Simulation summary

We ran vdW-DF-cx on wurtzite ZnO (P63mc) and found that its E_f is -1.50 eV atom⁻¹. When it is measured, the formation enthalpy is -1.816 eV/atom (hexagonal, 298 K).